reaction Rh(Me-amd)(CO)₂* → Rh(CH₃NC(CH₃)NCH₂)(CO)₂* + H* on Rh(111) precovered with 23.5 B per nm², 1.57 nm² cell, Me-amd: N,N'-dimethylacetamidinate by RPBE//rev-vdW-DF2 (remark: the surface itself rearranges; an adsorbed state may be short-lived; the layer has a lower arrangement that the search missed; the search may have missed a lower arrangement of the layer) → activation barrier relative to the adsorbed reactant 0.55 eV
transfer of one hydrogen atom from HCOOH* to the surface, leaving COOH*, on Mo(321) initially covered with 2.4 Cp rings/nm², periodic surface cell of 1.67 square nanometres by rev-vdW-DF2 (remark: this method missed its lab check on clean surfaces' barriers; the layer has a lower arrangement that the search missed; the barrier may be far too high, as the path may not begin at the reactant's lowest pose) → activation barrier relative to the adsorbed reactant 0.64 eV, E_TS − E(separately adsorbed products) 0.97 eV
reaction Zr(cyclo[C(CH2)CHCHCHCH])(MeCp)* → Zr(MeCp)* + cyclo[C(CH2)CHCHCHCH]* on Al-terminated D023-ZrAl3(110) by rev-vdW-DF2 (remark: this method missed its lab check; only an estimate, as no saddle converged) → activation barrier relative to the adsorbed reactant 0.79 eV
MoOBr* dissociation to MoBr* + O* over the hexagonal MoSi₂(101̄1) surface with Si termination by optB88-vdW//rev-vdW-DF2 (remark: the same calculation in rev-vdW-DF2 missed its lab check) → activation barrier relative to the adsorbed reactant 0.42 eV
the reaction cyclo[C(CH3)(SiH)CHCHCHCH]* → cyclo[C(CH3)(Si)CHCHCHCH]* + H* on Si-terminated HfSi(210) (axes b < c < a) by rev-vdW-DF2 (remark: this method missed its lab check) → activation barrier relative to the adsorbed reactant 0.58 eV
the reaction Ru(hfac)2(CO)2* → Ru(hfac)(CO)2* + hfac* on Ru(0001), hfac: hexafluoroacetylacetonate by r2SCAN+rVV10//rev-vdW-DF2 (remark: the same calculation in rev-vdW-DF2 missed its lab check; the saddle is mainly another motion than the bond's breaking) → activation barrier relative to the adsorbed reactant 1.35 eV, apparent activation barrier, referenced to the gas-phase reactant -3.11 eV
the reaction Pt(CH3)2(Cp)* → Pt(CH3)2* + (Cp)* on Pt(111) by rev-vdW-DF2 (remark: this method missed its lab check; an adsorbate's ring lies on the surface, and has nearly left its metal) → activation barrier relative to the adsorbed reactant 0.41 eV
cleavage of a bond to H in SiHN(CH₂CH(CH₃)(O))(CH₃)₂* forming SiN(CH₂CH(CH₃)(O))(CH₃)₂* and H* on nickel (111) by optB88-vdW//rev-vdW-DF2 (remark: the same calculation in rev-vdW-DF2 missed its lab check) → activation barrier relative to the adsorbed reactant 0.37 eV
reaction Pt(CO)* → Pt* + CO* on Si-terminated PtSi(011) (axes b < a < c) precovered with 5.1 Cl per nm², periodic surface cell of 1.58 square nanometres by r2SCAN+rVV10//rev-vdW-DF2 (remark: the same calculation in rev-vdW-DF2 missed its lab check on clean surfaces' barriers; the surface itself rearranges) → activation barrier relative to the adsorbed reactant 1.50 eV, E_TS − E(separately adsorbed products) 0.07 eV, coverage-induced shift of the transition-state energy from its clean-surface value, both relative to the gas phase 0.67 eV
SiH₃CH₃* ⟶ CH₃* + SiH₃* on Co/Si-terminated CoSi(100) with a Cp areal density of 1.9 per nm², periodic surface cell of 1.56 square nanometres by r2SCAN+rVV10//rev-vdW-DF2 (remark: the same calculation in rev-vdW-DF2 missed its lab check on clean surfaces' barriers; it may split as it lands; the slab's lower magnetic state isn't used) → activation barrier relative to the adsorbed reactant 1.13 eV
I elimination from adsorbed SiI₄ to adsorbed SiI₃ on Si-terminated ZrSi₂(021) (lattice axes c < a < b) by rev-vdW-DF2 (remark: this method missed its lab check; it probably has a faster way to split) → activation barrier relative to the adsorbed reactant 0.18 eV, apparent activation barrier, referenced to the gas-phase reactant -1.49 eV
reaction Ru(chd)(CO)2* → Ru(CO)2* + chd* on Al/Ru-terminated RuAl(110), chd: 1,3-cyclohexadiene by r2SCAN+rVV10//rev-vdW-DF2 (remark: the same calculation in rev-vdW-DF2 missed its lab check; DFT didn't follow the whole path; the slab's lower magnetic state isn't used) → activation barrier relative to the adsorbed reactant 1.14 eV
reaction Ni(acac)* → Ni* + acac* on Al-terminated Ni2Al3(10-11), acac: acetylacetonate by optB88-vdW//rev-vdW-DF2 (remark: the same calculation in rev-vdW-DF2 missed its lab check; the barrier may be too low, as DFT didn't follow the whole path; the barrier may be far too high, as the path may not begin at the reactant's lowest pose; an earlier saddle may be higher) → activation barrier relative to the adsorbed reactant 0.90 eV
surface reaction SiF₃CH₃(a) → CH₃(a) + SiF₃(a) on NiSi(010) terminated by both Ni and Si atoms (cell with b < a < c) by rev-vdW-DF2 (remark: this method missed its lab check; only an estimate, as no saddle converged) → activation barrier relative to the adsorbed reactant 0.95 eV, apparent activation barrier, referenced to the gas-phase reactant 0.68 eV
SiH₃CH₃* → SiH₂CH₃* + H* on tetragonal WSi₂(112), Si-terminated, 4.8 CH₃ nm⁻² precoverage, periodic surface cell of 1.24 square nanometres by r2SCAN+rVV10//rev-vdW-DF2 (remark: the same calculation in rev-vdW-DF2 missed its lab check on clean surfaces' barriers; the surface itself rearranges; the layer rearranges into a higher form than its reference, and a lower one may exist; the barrier may be too low, as DFT didn't follow the whole path; DFT didn't follow the whole path) → activation barrier relative to the adsorbed reactant 0.77 eV, E_TS − E(separately adsorbed products) 1.22 eV, apparent activation barrier, referenced to the gas-phase reactant 0.53 eV
PH₃* → PH₂* + H* step on the (001) face of Al/Cu-terminated η2-CuAl, indexed with b < c < a by r2SCAN+rVV10//rev-vdW-DF2 (remark: the same calculation in rev-vdW-DF2 missed its lab check) → activation barrier relative to the adsorbed reactant 0.65 eV, apparent activation barrier, referenced to the gas-phase reactant -0.10 eV
reaction Al(EtCp)I2* → Al(EtCp)I* + I* on Al/Ir-terminated IrAl(110) by rev-vdW-DF2 (remark: this method missed its lab check; an adsorbate's ring lies on the surface, and has nearly left its metal; DFT didn't follow the whole path) → activation barrier relative to the adsorbed reactant 0.03 eV
reaction Ni(CH2CHCH2)(Cp)* → Ni(CH2CHCH2)* + (Cp)* on Al/Ni-terminated NiAl(110) precovered with 2.1 CH3CH(CH2)CH3 per nm², periodic surface cell of 0.94 square nanometres by rev-vdW-DF2 (remark: this method missed its lab check on clean surfaces' barriers; DFT didn't follow the whole path) → activation barrier relative to the adsorbed reactant 0.85 eV, apparent activation barrier, referenced to the gas-phase reactant 0.14 eV
dissociation step *Hf(HI)NI₂ → *HfNI₂ + *HI on the (100) facet of HfN terminated by both Hf and N by RPBE//rev-vdW-DF2 (remark: freeing the products takes more than this barrier; a reactant or product has no intact minimum) → activation barrier relative to the adsorbed reactant 0.15 eV
bond cleavage in H₂O* to yield OH* and H* on Ir(111) with an acetylacetonate adlayer of 3.1 ligands nm⁻², 1.61 nm² cell, acac: acetylacetonate by RPBE//rev-vdW-DF2 (remark: the layer rearranges into a lower form than its reference; the layer has a lower arrangement that the search missed; the barrier may be too high, as the path starts above the reactants' lowest state; counts from the reactant's rearranged layer; the top may be too high, as its layer is in a higher form than the reactant's; the search may have missed a lower arrangement of the layer; the top lies below the separated reactants or products) → activation barrier relative to the adsorbed reactant 0.89 eV
H transfer from adsorbed CHOH to the Si/Ti-terminated C54-TiSi₂(131) surface (unit cell with a < b < c) to give HCO* and H* by RPBE//rev-vdW-DF2 → activation barrier relative to the adsorbed reactant 0.56 eV
the reaction SiH2I2* → SiHI2* + H* on Ru/Si-terminated CsCl-type RuSi(110) precovered with 2.1 tmm per nm², 0.97 nm² cell, tmm: trimethylenemethane by RPBE//rev-vdW-DF2 (remark: the surface itself rearranges; the layer rearranges into a higher form than its reference, and a lower one may exist; it may split as it lands; the barrier may be too low, as DFT didn't follow the whole path; the reactant is unbound in this method, so this means little) → activation barrier relative to the adsorbed reactant 0.11 eV
reaction Ti(cyclo[CCHCHCHCH])(Cp)* → Ti(Cp)* + cyclo[CCHCHCHCH]* on N/Ti-terminated TiN(100) by r2SCAN+rVV10//rev-vdW-DF2 (remark: the same calculation in rev-vdW-DF2 missed its lab check) → activation barrier relative to the adsorbed reactant 1.69 eV
reaction H2* → 2 H* on Al/Rh-terminated RhAl(110) precovered with 15.8 Al per nm², periodic surface cell of 1.01 square nanometres by optB88-vdW//rev-vdW-DF2 (remark: the same calculation in rev-vdW-DF2 missed its lab check on clean surfaces' barriers; the surface itself rearranges) → activation barrier relative to the adsorbed reactant 0.89 eV, E_TS − E(separately adsorbed products) 1.27 eV, apparent activation barrier, referenced to the gas-phase reactant 0.82 eV